First-principles data

## Na2Bi2PaSe6 (C2/m)
r2SCAN+rVV10 results
electron effective mass at 2° from the a axis: 0.64 mₑ
electron effective mass along b: 1.1 mₑ
m_e* (2° from c*): 5.2 mₑ

## Tl2MnGeTe4 (I-42m)
r2SCAN+rVV10 results
in-plane (ab) electron effective mass: 0.36 mₑ
conduction-band effective mass along c: 0.37 mₑ

## Rb3UCl6 (P21/c)
r2SCAN+U results
electron effective mass at 2° from the c axis: 0.84 mₑ
electron effective mass at 2° from the normal to the bc plane: 0.89 mₑ
electron effective mass along b: 0.90 mₑ

## C19H19FeN (P2_1)
r2SCAN+rVV10 results
electron effective mass along b: 7.1 mₑ
electron effective mass at 17° from [10−1]: 14 mₑ
electron effective mass at 35° from the normal to the bc plane: 38 mₑ

## YTiSbO6 (P312)
r²SCAN results
in-plane (ab) electron effective mass: 0.91 mₑ
conduction-band effective mass along c: 3.7 mₑ

## LiAuBr4 (P21/c)
r2SCAN+rVV10 results
electron effective mass at 8° from the c axis: 0.63 mₑ
electron effective mass at 8° from the normal to the bc plane: 0.75 mₑ
electron effective mass along b: 3.4 mₑ

## LiBrF6 (C2/m)
r2SCAN+rVV10 results
electron effective mass at 3° from [101]: 1.3 mₑ
electron effective mass at 3° from [10−1]: 4.8 mₑ
electron effective mass along b: 15 mₑ

## Cs2SrSnO4 (I-4)
r²SCAN results
in-plane (ab) electron effective mass: 0.44 mₑ
conduction-band effective mass along c: 0.43 mₑ

## La4NS3Cl3 (P6_3mc)
r²SCAN results
in-plane (ab) electron effective mass: 10 mₑ
conduction-band effective mass along c: 2.2 mₑ

## CaGeTe2 (R-3m)
r2SCAN+rVV10 results
in-plane (ab) electron effective mass: 0.28 mₑ
conduction-band effective mass along c: 0.82 mₑ

## NdDy3S6 (P21/m)
r²SCAN results
electron effective mass along b: 0.42 mₑ
m_e* (7° from c*): 0.92 mₑ
electron effective mass at 7° from the a axis: 1.6 mₑ

## HgRuBr6 (C2/m)
r2SCAN+rVV10 results
electron effective mass at 5° from [101]: 4.0 mₑ
electron effective mass at 6° from [10−1]: 7.5 mₑ
electron effective mass along b: 9.0 mₑ

## LiInMo2O8 (C2/c)
r²SCAN results
electron effective mass at 18° from the a axis: 2.0 mₑ
electron effective mass along b: 6.0 mₑ
m_e* (18° from c*): 9.8 mₑ

## KBiNiBr6 (P312)
r2SCAN+U+rVV10 results
in-plane (ab) electron effective mass: 18 mₑ
conduction-band effective mass along c: 15 mₑ

## CsRb2K2P4 (C2/m)
r2SCAN+rVV10 results
electron effective mass at 3° from the c axis: 0.37 mₑ
electron effective mass along b: 2.8 mₑ
electron effective mass at 3° from the normal to the bc plane: 3.2 mₑ

## TiOI (Pmmn)
r2SCAN+U+rVV10 results
electron effective mass along b: 0.58 mₑ
electron effective mass along [100]: 1.8 mₑ

## YMnCrO5 (P2_1/c)
r2SCAN+U results
electron effective mass at 9° from [101]: 6.3 mₑ
electron effective mass along b: 9.5 mₑ
electron effective mass at 13° from [10−1]: 12 mₑ

## FrRbBr2 (R-3m)
r2SCAN+rVV10 results
in-plane (ab) electron effective mass: 0.36 mₑ
conduction-band effective mass along c: 0.37 mₑ

## Cs3YAc2S6 (C2/m)
r2SCAN+rVV10 results
electron effective mass along b: 0.51 mₑ
electron effective mass at 4° from the normal to the bc plane: 0.52 mₑ
electron effective mass at 4° from the c axis: 0.60 mₑ

## C28H20N6 (P-1)
r2SCAN+rVV10 results
electron effective mass along [100]: 1.9 mₑ

## SrPtF6 (R-3m)
r²SCAN results
in-plane (ab) electron effective mass: 3.8 mₑ
conduction-band effective mass along c: 1.3 mₑ

## C6H6BBrO2 (bromobenzeneboronic acid) (P-1)
r2SCAN+rVV10 results
electron effective mass at 21° from [1−10]: 1.3 mₑ
electron effective mass at 11° from [110]: 2.5 mₑ
electron effective mass at 12° from the c axis: 6.5 mₑ

## MgGa2TeO6 (C2/c)
r²SCAN results
electron effective mass at 11° from the c axis: 0.60 mₑ
electron effective mass along b: 0.86 mₑ
electron effective mass at 11° from the normal to the bc plane: 4.5 mₑ

## Rb3Tl3SrBr8 (R-3m)
r2SCAN+rVV10 results
in-plane (ab) electron effective mass: 0.47 mₑ
conduction-band effective mass along c: 1.0 mₑ

## CaSc2I6 (P-1)
r2SCAN+rVV10 results
effective mass of electrons (15° from the normal to the a–c plane): 5.6 mₑ
electron effective mass at 9° from [1−11]: 20 mₑ

## BaSr2O3 (Immm)
r²SCAN results
electron effective mass along [100]: 0.42 mₑ
conduction-band effective mass along c: 0.49 mₑ
electron effective mass along b: 0.78 mₑ

## C7H14NNaO9P2 (P-1)
r2SCAN+rVV10 results
electron effective mass along b: 5.6 mₑ

## Fr2Li2P2S6 (C2/m)
r2SCAN+rVV10 results
electron effective mass along b: 0.41 mₑ
m_e* (4° from c*): 0.97 mₑ
electron effective mass at 4° from the a axis: 3.7 mₑ

## ordered Cs1.5Na0.5HgF4 (P-3m1)
r²SCAN results
in-plane (ab) electron effective mass: 0.78 mₑ
conduction-band effective mass along c: 0.72 mₑ

## ordered Ge0.4375Si0.5625 (P1)
r²SCAN results
electron effective mass m_e* (9° off the b-axis): 0.27 mₑ
electron effective mass at 31° from the normal to the bc plane: 0.29 mₑ
m_e* (19° from c*): 0.39 mₑ

## C11H12AgBrN2 (P-1)
r2SCAN+rVV10 results
electron effective mass at 5° from the a axis: 2.9 mₑ
m_e* (4° from c*): 16 mₑ
electron effective mass at 19° from [1−10]: 22 mₑ

## SrBi2Ta2O9 (Cmc21)
r2SCAN+rVV10 results
conduction-band effective mass along c: 0.51 mₑ
electron effective mass along b: 0.94 mₑ
electron effective mass along [100]: 21 mₑ